Calculated properties

Compound	Space group	System	Functional	Remark	Result
oxygen adatom on fluorine-precovered rhodium (111) (9.9 × 10¹⁴ F atoms/cm²)	-	lateral cell area: 1.01 nm²	r2SCAN+rVV10//rev-vdW-DF2	the same calculation in rev-vdW-DF2 missed its lab check on clean surfaces; the slab's lower magnetic state isn't used	energy of formation from H2O(g) and H2(g) 0.71 eV; adsorption energy relative to that on the clean surface (positive = destabilized) 0.54 eV
cubic indium oxide	-	defect pair of an In vacancy defect and a Mg-for-In substitution, 6-fold O-coordinated In site (mean distance 2.18 Å) and 6-fold O-coordinated In site (mean distance 2.19 Å), total magnetic moment 2 μB for q = 0 and 1 μB for q = -1	HISS	this method missed its lab check	(0/-) thermodynamic transition level above the valence band edge 1.99 eV; (0/-) thermodynamic transition level below the conduction band edge 1.56 eV
wet-etch step in which HF and H3O⁺ in water jointly break the Si-N bond of the SiCN cluster model SiF3-N(CH3)SiH3	-	reactants plus 3 explicit H2O, preformed etchant complex conc. 1 M, associative mechanism	ωB97M-V/C-PCM//B3LYP-D4	this method missed its lab check; the change with temperature is unreliable; rough, as its top isn't a saddle; ωB97M-V's Si-N barriers are far below those from measured etch rates	per-bond log10 TST rate (rate in s⁻¹) for 1 M preassociated etchant at T = 80 °C 2.0
amorphous oxide with a metal composition of In:Ga:Zn = 3:2:1	-	O atom (bonded to 2 In and 2 Zn; 3.25 Å from the defect) at an O vacancy (charge 0; the missing O was bonded to 1 In, 1 Ga and 1 Zn; nearest metals Zn at 1.5 Å, Ga at 1.7 Å, In at 2.5 Å, In at 3.1 Å and Ga at 3.4 Å)	HSE06 on r2SCAN geometries	such values missed their lab check; a learned potential made the glass	C_Q (e²qQ/h) of ¹⁷O -1.93 MHz
subsurface interstitial N under the Ni/Si-terminated NiSi(010) surface	-	axes b < a < c, the most weakly bound atom of an adsorbed layer of 5.2 N atoms/nm² (3 per cell), with the others left on the surface, most stable site 2.15 to 4.3 Å deep	rev-vdW-DF2	this method missed its lab check on pure metals	ΔE relative to on-surface N 2.52 eV
the reaction MoBr4* → MoBr3* + Br* on Si-terminated tetragonal MoSi2(112) precovered with 7.3 H per nm²	-	1.24 nm² cell	RPBE//rev-vdW-DF2	the surface itself rearranges; the layer rearranges into a higher form than its reference, and a lower one may exist	activation energy from the adsorbed reactant 0.00 eV; saddle-point energy with respect to the gaseous reactant 0.06 eV; transition-state destabilisation relative to the clean surface, both energies referenced to the gas (positive = less stable) 1.47 eV
dissociative electron capture by gaseous Cr(CO)5(OH2) to form the Cr(CO)4(OH2)⁻ anion and neutral CO	-	-	B2GP-PLYP-D3(BJ)//ωB97X-D3(BJ)	not checked against measurements	0 K thermochemical threshold energy 0.22 eV
the gas-phase oxidative addition Ru(CH2CHCH2)2 + NH3 → RuH(CH2CHCH2)2(NH2)	-	-	ωB97M-V//ωB97X-D3(BJ)	-	Eckart tunnelling correction κ for the highest-energy TS at 100 °C 2.1; Eckart tunnelling correction κ for the highest-energy TS at 200 °C 1.6; Eckart tunnelling correction κ for the highest-energy TS at 300 °C 1.4; Eckart tunnelling correction κ for the highest-energy TS at 400 °C 1.3
bare Ir(111)	-	surface Ir atom (bonded to 9 Ir, and to Al of the adsorbate; level with the adsorbate-free surface's top heavy atom; one of 2 alike) beside the adsorbed product of the step AlMe2(OiPr) → AlMe(OiPr)* + Me*, coverage 0.98 per nm²	r2SCAN+rVV10	the product may have lower forms	shortest Ir–Ir bond length 2.68 Å; maximum bond distance r_max(Ir–Ir) 2.79 Å; r(Ir_surf–Al_ads) 2.54 Å
clean (110)-oriented GaSb surface	-	reaction H2Se(g) → SeH* + H* (dissociative adsorption; SeH goes to the Ga atom and H to the Sb atom) at two bonded surface atoms (bare Ga and bare Sb), lateral cell area of 1.58 nm²	r2SCAN+rVV10	-	ZPE(TS) − ZPE(adsorbed state) -0.08 eV; ΔE_ZPE of the TS with respect to the separated reactants -0.03 eV; ZPE shift of the initial-state adsorption energy (before reaction) 0.05 eV; change in zero-point energy from the separated reactants to the product 0.03 eV
diffusion of the Si vacancy along the coincidence interface of B20 CoSi(001) with O-terminated α-quartz SiO2(0001)	-	coincidence-site match of 8:7 surface cells, θ = 0°, SiO2 strain 2.9%, 1.8%	r²SCAN	this method missed its lab check; an idealized interface; the host has moments that may be an artifact; not relaxed in its magnetic state; r2SCAN probably overstates its magnetism; the interface was relaxed in a higher electronic state	migration barrier E_m, [100] direction 1.79 eV; migration barrier E_m, [010] direction 1.98 eV; migration barrier along the easiest direction, referenced to bulk 0.72 eV; migration barrier in the easiest direction minus the bulk's, plus the segregation energy -0.64 eV
dimer-reconstructed Si(100)-(2×1) surface with each dimer atom capped by one Br	-	etch step (*Si)2SiBr2 + Br(g) → (*Si)SiBr3 + *Si• (Br• breaking the Si-Si back bond; once the site has reacted with 1 Br2), A = 1.18 nm² per surface cell	r2SCAN+rVV10	not checked against measurements; includes the strain of a crowded layer; one ligand starts as a bridge to another atom; other bonds change too; without the halogen atom's spin-orbit coupling	product energy with respect to the separated reactants -1.36 eV
amorphous oxide of In and Ga in the atomic ratio 1:1	-	In atom (bonded to 6 O at 2.12 to 2.33 Å), defect-free, melt-quenched sample 6	LAK on r2SCAN geometries	such values missed their lab check, which had only other elements; a learned potential made the glass; the sign means little, as η is near 1	¹¹⁵In quadrupolar coupling constant C_Q -151 MHz
amorphous oxide with a metal composition of In:Ga:Zn = 3:1:1	-	O atom (bonded to 1 In and 2 Ga; 2.93 Å from the defect) at interstitial H (charge -1; as a hydroxyl; nearest metals In at 2.7 Å, In at 2.7 Å, In at 2.7 Å, In at 2.8 Å and Ga at 3.1 Å)	r²SCAN	not checked against measurements; a learned potential made the glass; metals trap two of the electrons, and in HSE06 such forms are almost never as stable as charge +1; includes a lasting rearrangement of the glass; without the cell's charged background, about 0.2 eV higher per unit of positive charge; with the core hole its sign may differ	initial-state oxygen 1s core-electron binding energy minus its mean value in the film without defects 0.15 eV; O 1s BE shift (initial state only, same atom, defective minus pristine) -0.09 eV
reaction Co(acac)2(g) + 16 H2O(g) → Co(s) + 10 CO2(g) + 23 H2(g)	-	acac: acetylacetonate	optB88-vdW//rev-vdW-DF2	this method missed its lab check, putting depositions too far uphill	electronic energy change of the reaction, ΔE 7.76 eV; Gibbs free energy change at 200 °C for gaseous reactants and products each at 1 bar -4.91 eV; Gibbs free energy change at 300 °C for gaseous reactants and products each at 1 bar -6.67 eV; Gibbs free energy change at 400 °C for gaseous reactants and products each at 1 bar -8.50 eV
cubic diamond (carbon)	-	substitutional Ti dopant, charge +1, spin 1/2, about C1 symmetry, nucleus: C with 4 C at 1.48 to 1.57 Å, 2.68 Å from the atom with the most spin	PBEsol on HSE06 geometries	-	A_iso(¹³C) 6.77 MHz; anisotropic ¹³C HFC A_aniso (A∥ = A_iso + 2A_aniso) 0.51 MHz; Voronoi atomic spin population ρ 0.004 electrons
aqueous Ti-O scission with HCl as the etching species (TiF3-OTi(OH)3 cluster for TiO2)	-	microsolvated by 3 additional H2O, c(preassociated etchant) = 1 mol/L, entering ligand first adds to the metal center	PBE0-D3(BJ)/SMD//B3LYP-D4	this method missed its lab check; includes the metal's uptake of water; the metal may hold too few waters; forms with a further bridge, which can be much lower, were left out	ΔG(separated reactants → reactant complex) at 25 °C -35.5 kJ/mol; ΔG‡(TS1) vs. separated reactants (Ti–Cl formation, 25 °C) -9.2 kJ/mol; ΔG of the first intermediate (bond unbroken, new non-aqua ligand on the metal) vs. separated reactants at 25 °C -37.5 kJ/mol; Gibbs energy ΔG of transition state 2 (transfer of hydrogen) relative to the infinitely separated reactants at 25 °C -2.0 kJ/mol; free energy at 25 °C of the third activated complex (cleavage of the Ti-O bond) with the separated reactants taken as zero 20.5 kJ/mol
Hf2Si2O5N2 in non-crystalline form	-	reaction Si-O + HCl → Si-Cl + H-O of one molecule with one Si-O bond, selected typical bond: 1.7 Å, target Si coordination: 3 O and 1 N, leaving O coordination: 2 Si and 1 Hf, angles to the bond at that O: 121°, 127°	r2SCAN+rVV10	this method missed its lab check on reaction energies; a learned potential made the glass; other bonds change too; the search is unsure in glasses with a metal; the molecule splits at another bond first	reaction energy relative to the gas-phase molecule and the pristine glass (negative = exothermic) 2.88 eV
amorphous oxide with a metal composition of In:Ga:Zn = 1:4:1	-	Ga atom (bonded to 4 O; 3.53 Å from the defect) at an O vacancy (charge 0; the missing O was bonded to 2 Ga and 1 Zn; nearest metals Ga at 1.5 Å, Ga at 1.6 Å, Zn at 2.7 Å, Ga at 3.0 Å and Ga at 3.5 Å)	r²SCAN	such values missed their lab check; a learned potential made the glass	nuclear quadrupole coupling constant C_Q of ⁷¹Ga 17.5 MHz; η_Q 0.80
bare Al(111) surface	-	ordered monolayer of the phosphonic acid C8H19O3P (R-PO(OH)2 → RPO3H* + ½ H2, R = octyl), coverage 4.15 molecules nm⁻², 2 per surface cell	optB88-vdW on rev-vdW-DF2 geometries	not checked against measurements; a thicker slab binds a little more weakly	SAM formation energy per molecule vs the unfunctionalized surface and gas-phase precursor (negative if exothermic) -3.50 eV
the reaction NH3* → NH2* + H* on Ru(0001) precovered with 9.8 CO per nm²	-	1.02 nm² cell	rev-vdW-DF2	not checked against measurements	reaction energy at infinite separation of the adsorbed species 0.50 eV
C-type yttrium oxide	-	defect pair of a Zr-for-Y substitution and an Al-for-Y substitution, most favourable atomic arrangement for each defect charge	r²SCAN	the supercell may bias an open shell's anisotropy; not checked against measurements	lower bound over defect orientations of the formation energy change per unit tensile biaxial strain in the (001) plane, charge +2, Fermi level at VBM 144 meV/%; max. slope of formation energy vs. (001) biaxial tensile strain across orientational variants of the defect, q = +2, E_F = VBM 185 meV/%; strain derivative of the defect formation energy for uniaxial stress along [110] (tensile strain positive), charge state +2, E_F at the VBM, minimum over defect orientations 39 meV/%; max ∂E_form/∂ε for [110] uniaxial stress, tension positive, maximum taken over orientations, charge state q = +2, ε_F = VBM 85 meV/%
dinickel silicide	No. 62	Re solute, element-rich limits at μ_i = μ_i(pure element) or where a vacancy formation energy reaches zero, other compounds neglected	optB86b-vdW on r2SCAN geometries	the same calculation in r2SCAN missed its lab check	activation energy for Ni-vacancy-mediated diffusion at equilibrium under Ni-rich conditions, referenced to the most stable site 2.80 eV; equilibrium activation energy Q for diffusion via Ni vacancies in the Si-rich limit, measured from its lowest-energy site 1.99 eV
O-deficient site (V_O) with 2 H added, close to the a-Al2O3/a-SiO2 interface	-	depth in a-Al2O3 = 5.2 Å, relative to interface 1	HISS	one site in one model; a nearby site is lower; a lower state of another sort isn't counted; includes a wider rearrangement of the stack; a lower structure may be missing; not checked against measurements	ΔE_pass relative to H2 molecules, E_F at mid-gap of a-Al2O3 (negative = exothermic) -1.45 eV
bare GaN(10-10)	-	ordered monolayer of the sulfonic acid C8H18O3S (R-SO3H → RSO3* + H*, R = octyl, H* on a surface anion), 3.04 molecules per nm², 1 per cell	r2SCAN+rVV10 on rev-vdW-DF2 geometries	this kind of calculation missed its lab check; such changes were mostly too negative	ΔΦ (vacuum level shift, no band bending) -0.37 eV
gaseous Ga(NEt2)3	-	name: tris(diethylamido)gallium	binary-encounter-Bethe (BEB) theory on G0W0 levels//ωB97X-D3(BJ)	not checked against measurements	Maxwellian electron-impact ionization rate coefficient at T_e = 2 eV 1.6e-15 m³/s; Maxwellian electron-impact ionization rate coefficient at T_e = 3 eV 1.1e-14 m³/s; Maxwellian electron-impact ionization rate coefficient at T_e = 5 eV 6.5e-14 m³/s; Maxwellian electron-impact ionization rate coefficient at T_e = 10 eV 3.3e-13 m³/s
TiN	Fm-3m	Be migration by the vacancy mechanism, on Ti's site, paired with a vacancy of Ti	PBEsol on r2SCAN geometries	not checked against measurements; activation energies built on it missed their lab check	E_m (3D) 3.16 eV; energy of the highest solute–vacancy exchange transition state above the lowest-energy solute–vacancy pair 3.16 eV
gallium arsenide	-	defect pair of H at an interstitial site and a N-for-As substitution, total spin moment of 1 μB in the 0 charge state and 0 μB in the -1 charge state, with a metastable structure in the -1 charge state	r²SCAN	one charge would lose its carrier to a band	total mass-weighted distortion ΔQ (0/-1) 3.01 amu^½ Å; max. atomic displacement, 0/-1 0.30 Å
Ga_Zn-doped Zn2SnO4 (P4122) at 12.5% site fraction, 3.1×10²¹ Ga/cm³	-	neutral dopant in a periodic supercell, site coordinated by 6 O, undoped r2SCAN lattice parameters, site symmetry 2, without SOC	r²SCAN	not checked against measurements; another form is close in energy, and other methods may prefer it	free-electron-to-donor ratio n/N_D 1
adsorbed SiH3SiH2 on the mixed Ru/Si-terminated (110) surface of CsCl-type RuSi with a precoverage of 12.3 O atoms per nm²	-	lateral cell area: 0.97 nm²	optB88-vdW//rev-vdW-DF2	the same calculation in rev-vdW-DF2 missed its lab check on clean surfaces; the surface itself rearranges; the layer rearranges into a lower form than its reference; a bond is so stretched that an adsorbate may be little more than its pieces; an adsorbed state may be short-lived; the search may have missed a lower arrangement of the layer; may include a further rebuilding of the surface; the clean surface was searched harder than the layer	adsorption energy relative to that on the clean surface (positive = destabilized) 1.96 eV
hydroxylated (-111) surface of monoclinic HfO2, bearing 2.3 terminal and 2.3 bridging OH groups per square nanometre	-	reaction O-H* + O-Hf(NEt2)3* → (O)2Hf(NEt2)2* + HNEt2 (later ligand exchange; following O-H* + Hf(NEt2)4 → O-Hf(NEt2)3* + HNEt2; the grafted Hf is bonded to two O of the surface), lateral cell area of 1.31 nm²	r2SCAN+rVV10	this method missed its lab check on barriers; a higher saddle may lie on the way; the path ends above the lowest product, and the step's own rise may be far lower	maximum uphill energy along the full pathway through desorption, from any state to any later one 1.22 eV
diffusion of the pair of substitutional B and a vacancy on Si sites along the coincidence interface of C54 TiSi2(001) with Si-terminated 3C-SiC(111)	-	3:7 commensurate surface cells, twist angle 10.7°, in-plane strains of 1.6% and 1% in SiC, axes chosen so that a < b < c	GGA-PBEsol	the same calculation in r2SCAN missed its lab check; an idealized interface	E_segr vs the same defect in bulk TiSi2 (<0 = bound) -2.65 eV